Crystal  Space group  System  Functional  Remark  Result
Ba2Sr2P2O  I4/mmm  -  rSCAN  -  theoretical Eg (direct) 0.871 eV
CrRh4  I4/m  +1% uniaxial strain along [100]  DFT (r2SCAN)  without LO-TO splitting  highest phonon wavenumber at q = 0 (without LO–TO splitting) 218 1/cm